C12H13N5O2S (P-1) by r2SCAN+rVV10 -> field gradient Vzz (S) 19.8 ×10²¹ V/m², field gradient's asymmetry (S) 0.79, quadrupole coupling size (S) 33.2 MHz, highest NQR line (S) 18.3 MHz
Pt2YZn2 (I4/mmm) by r2SCAN -> field gradient Vzz (Y) 9.39 ×10²¹ V/m², field gradient's asymmetry (Y) 0.00, field gradient Vzz (Zn) -1.31 ×10²¹ V/m², field gradient's asymmetry (Zn) 0.00, quadrupole coupling size (Zn) 3.86 MHz, highest NQR line (Zn) 1.16 MHz
NaSe2Y (R-3m) by r2SCAN+rVV10 -> field gradient Vzz (Se) -0.052 ×10²¹ V/m², field gradient's asymmetry (Se) 0.00
HfInNZr2 (P4/mmm) by r2SCAN -> field gradient Vzz (Hf) -52.4 ×10²¹ V/m², field gradient's asymmetry (Hf) 0.00, quadrupole coupling size (Hf) 4266 MHz, highest NQR line (Hf) 914 MHz, field gradient Vzz (Zr) -12.4 ×10²¹ V/m², field gradient's asymmetry (Zr) 0.11
InKSrTe3 (Cmcm) by r2SCAN+rVV10 -> field gradient Vzz (K) 0.79 ×10²¹ V/m², field gradient's asymmetry (K) 0.44, quadrupole coupling size (K) 1.15 MHz, highest NQR line (K) 0.594 MHz, field gradient Vzz (Sr) 3.31 ×10²¹ V/m², field gradient's asymmetry (Sr) 0.32
Ga5O14SiY3 (P3) by r2SCAN -> field gradient Vzz (Y) -9.42 ×10²¹ V/m², field gradient's asymmetry (Y) 0.83, field gradient Vzz (Si) -2.35 ×10²¹ V/m², field gradient's asymmetry (Si) 0.00
ordered Na0.8Li0.2Bi (P4/mmm) by r2SCAN+rVV10 -> field gradient Vzz (Li) -0.01 ×10²¹ V/m²
Cl8Li2PbRu (P-1) by r2SCAN+rVV10 -> field gradient Vzz (Li) 0.074 ×10²¹ V/m², field gradient's asymmetry (Li) 0.87, quadrupole coupling size (Li) 0.071 MHz, highest NQR line (Li) 0.040 MHz, field gradient Vzz (Pb) 25.0 ×10²¹ V/m², field gradient's asymmetry (Pb) 0.50
K5Na3Cl8 (R-3m) by r2SCAN+rVV10 -> field gradient Vzz (Na) 0.198 ×10²¹ V/m², field gradient's asymmetry (Na) 0.87, quadrupole coupling size (Na) 0.498 MHz, highest NQR line (Na) 0.279 MHz
Y2Mg3Ag2 (C2/m) by r2SCAN -> field gradient Vzz (Y) 1.88 ×10²¹ V/m², field gradient's asymmetry (Y) 0.02, field gradient Vzz (Ag) -5.23 ×10²¹ V/m², field gradient's asymmetry (Ag) 0.81
CsPb(CO3)F (P-6m2) by r2SCAN -> field gradient Vzz (F) 5.54 ×10²¹ V/m², field gradient's asymmetry (F) 0.00
Cr2MnRu (Pmmm) by r2SCAN -> field gradient Vzz (Mn) 2.63 ×10²¹ V/m², field gradient's asymmetry (Mn) 0.72, quadrupole coupling size (Mn) 21.0 MHz, highest NQR line (Mn) 5.82 MHz, field gradient Vzz (Ru) -1.80 ×10²¹ V/m², field gradient's asymmetry (Ru) 0.72